| Compound | Space group | System | Functional | Volume [Å³ per atom] |
|---|---|---|---|---|
| SrAlF6 | Fm-3m | +1.2% biaxial strain in the (001) plane | OFR2 | 18.8 |
| ScTiSnN | #187 | - | rSCAN | 15.5 |
| PbGe7 | #115 | - | HSE06 | 25.0 |
| Sr2PtZn | #123 | - | PET-OMAD-S (machine-learned potential) | 25.6 |